crystal	theory	smallest bond length between O of the adsorbate and Ru of the surface [Å]	smallest bond length between C of the adsorbate and Ru of the surface [Å]	smallest bond length between H of the adsorbate and Ru of the surface [Å]	O-C bond length of the adsorbed species [Å]	longest C-C bond length in the adsorbate [Å]	C-H bond length of the adsorbed species [Å]
cyclo-CCH(O)CH2CH2CHCH adsorbed on Ru(10-11)	rev-vdW-DF2	2.09	2.06	1.90	1.45	1.54	1.15